DFT results

Q: What does evGW0@r2SCAN give for monoclinic ordered Y3Sc0.5In0.5N4 (P2/m)?
A: The calculated smallest valence-to-conduction band gap at the same k-point is 1.090 eV.